r2SCAN predicts that tetragonal barium titanium oxide (BaTiO₃) (P4mm) (tetragonal perovskite, pulled along [101] with every other stress component zero) (remark: in r2SCAN the structure is unstable, or nearly so, even before it's strained; past the peak, where the crystal may have given way) has a volume change (at 12.8% tensile strain) of 11.5 %.

r2SCAN gives tetragonal tantalum trialuminide (TaAl₃) (I4/mmm) (D0₂₂ structure, hydrostatic tension) a volume change (at 12% mean linear strain) of 40.5 %, a volume change (at 14% mean linear strain) of 48.1 %, a volume change (at 16% mean linear strain) of 56.1 %, a volume change (at 18% mean linear strain) of 64.3 % and a volume change (at 20% mean linear strain) of 72.7 %.

r2SCAN predicts that an ordered alloy with Ni on 1 of 16 Mo sites in Mo (Im-3m) (neutral Mo15Ni cell of symmetry Pm-3m, in tension along [100], other stresses relaxed) has a volume change (at 12.5% tensile strain) of 4.3 %, a volume change (at 13.8% tensile strain) of 4.3 % and a volume change (at 15% tensile strain) of 4.3 %.

r2SCAN gives an ordered alloy with Ca substituting for 1 of 16 Cu atoms in copper (Cu) (Fm3̄m) (neutral Im-3m Cu₁₅Ca cell, [110] uniaxial tensile loading, all other stresses relaxed to zero) a volume change (at 7.5% tensile strain) of 1.2 % and a volume change (at 10% tensile strain) of 1.2 %.